formula; space group; method; result
KGeP; P63mc; DFT (PBEsol); elastic Debye temperature 325.2 K
Sc3Rh2Zn; P4/mmm; MS-PBEl; density of states within about 0.2 eV of the Fermi level 0.418 states/eV per atom